Computed values

According to rev-vdW-DF2, the reaction Cu(acac)2* → Cu(acac)* + acac* on Al-terminated θ-CuAl2(001) (acac: acetylacetonate) (remark: this method missed its lab check; the surface itself rearranges; the saddle has no imaginary mode on a rigid slab; it probably has a faster way to split; an earlier saddle may be higher) has a forward barrier Ea,fwd, referenced to the adsorbed reactant of 0.43 eV.
According to optB88-vdW//rev-vdW-DF2, the loss of one CH3CH(CH2)CH3 ligand from Al(CH3CH(CH2)CH3)3Cl* to form Al(CH3CH(CH2)CH3)2Cl* + CH3CH(CH2)CH3* on the aluminum/ruthenium-terminated RuAl(110) facet (remark: the same calculation in rev-vdW-DF2 missed its lab check; a lower path, on which other bonds change too, may exist) has a forward barrier Ea,fwd, referenced to the adsorbed reactant of 0.71 eV.
At the r2SCAN+rVV10//rev-vdW-DF2 level, the reaction MoCp(CO)2(NO)* → Mo(CO)2(NO)* + (Cp)* on Mo(321) precovered with 6.6 CO per nm² (periodic surface cell of 1.67 square nanometres) (remark: the same calculation in rev-vdW-DF2 missed its lab check on clean surfaces' barriers; the layer rearranges into a higher form than its reference, and a lower one may exist; only an estimate, as no saddle converged) shows a forward barrier Ea,fwd, referenced to the adsorbed reactant of 3.83 eV and a transition-state level on the energy profile, with the gas-phase reactant as zero of -1.68 eV.
According to rev-vdW-DF2, CNH2* dissociation into NH2* and C* on the Co/Si-terminated CoSi2(110) surface (remark: this method missed its lab check) has a forward barrier Ea,fwd, referenced to the adsorbed reactant of 1.49 eV.